Formula, Space group, System, Functional, Remark, Result
corundum (Al2O3), -, "Al-site C (C(Al)), net spin 2 μB at charge +3 and 1 μB at charge +2", DFT-r2SCAN, "one charge would lose its carrier to a band; such barriers missed their lab check, and real ones can be far lower", "hole capture barrier Eb (classical, CCD, initial charge state q = +2) 0.38 eV"
low-cristobalite SiO2(101) (single-silanol coverage: 4.9 nm⁻²), -, "band of the Si-O stretch of OH bonded to Si (mixed with the motion of the slab's own bonds; the higher in wavenumber of 2 such; one mode per cell) at the reacting site after the step Mg-O-H* + HfCl4 → Mg-O-HfCl3* + HCl (earlier: MgCp2 binds at O-H and loses Cp as CpH, then H2O replaces the grafted group's Cp with OH, releasing CpH), 1.6 nm² cell", rev-vdW-DF2, such values missed their lab check in r2SCAN+rVV10; the product may have lower forms, harmonic normal-mode frequency 962 cm-1
amorphous In-Zn oxide (In:Zn = 1:2), -, "O atom (bonded to 1 In and 3 Zn; 3.59 Å from the defect) at an O vacancy holding one H (charge -1; as H on metal; the missing O was bonded to 4 Zn; nearest metals Zn at 1.7 Å, Zn at 1.7 Å, Zn at 1.9 Å, Zn at 2.3 Å and Zn at 3.2 Å)", DFT-r2SCAN, "such values missed their lab check; a learned potential made the glass; it may ionize in a larger cell; metals trap two of the electrons, and in HSE06 such forms are almost never as stable as charge +1", NQCC C_Q for ¹⁷O 3.26 MHz; asymmetry ηQ of the quadrupole coupling tensor 0.78
CuAl2, No. 140, F-vacancy pair (F(i)–V(Al)), RPBE + defect scattering theory, not checked against measurements, "Δρ0,avg/c in the dilute limit 10.8 μΩ cm per at.%"